| Crystal | Space group | System | Theory | Remark | Debye temperature from elastic constants [K] |
|---|---|---|---|---|---|
| HgCdOTe | I212121, no. 24 | 1 + 1 superlattice | SevenNet-l3i5 (machine-learned potential) | doubtful: it relaxed to a cell whose proportions differ from the given one's by over 8% | 140.3 |
| Ti2Pd2SiGe | P21/m | 2 + 2 superlattice | DFT-PBEsol | - | 454.6 |
| Ba2LiCuAs2 | C2/m | 1 + 1 superlattice | PET-MAD-S 1.6 (machine-learned potential) | - | 213.1 |
| SnZrS2Te2 | Cc, no. 9 | - | SevenNet-l3i5 (machine-learned potential) | doubtful: it relaxed to a cell whose proportions differ from the given one's by over 8% | 118.8 |
| Ni3CoSe2S2 | Cmm2, no. 35 | 1 + 1 superlattice | PET-OMat-S (machine-learned potential) | - | 223.4 |
| LiSePS | Pm, no. 6 | - | DFT-PBEsol | - | 340.7 |
| BiLuO4 | C2/c, no. 15 | - | DFT-PBEsol | - | 345.9 |
| AgRuMg2 | P4/mmm, no. 123 | - | DFT-HSE06 | - | 381.3 |
| Ta2LiNaO6 | R3, no. 146 | 1 + 1 superlattice | SevenNet-l3i5 (machine-learned potential) | - | 445.8 |
| NiCoMn2 | Cmmm, no. 65 | - | PET-OMat-S (machine-learned potential) | - | 536.0 |
| Mg2Ca6CN | P4/mmm, no. 123 | 1 + 1 superlattice | DFT-HSE06 | - | 389.1 |
| Mg2PbSnSe2Te2 | P3m1, no. 156 | 1 + 1 superlattice | PET-OMat-S (machine-learned potential) | - | 136.1 |
| Al4ScLa | F-43m, no. 216 | 1 + 1 superlattice | SevenNet-0 (machine-learned potential) | - | 303.4 |
| Co2Fe3Mn3 | Pmm2, no. 25 | 1 + 1 superlattice | PET-OMat-S (machine-learned potential) | - | 588.2 |
| AlCrVNb | Ama2, no. 40 | - | SevenNet-0 (machine-learned potential) | - | 395.4 |
| Zn2RbCsSbP | P3m1, no. 156 | 1 + 1 superlattice | PET-OMat-S (machine-learned potential) | - | 215.2 |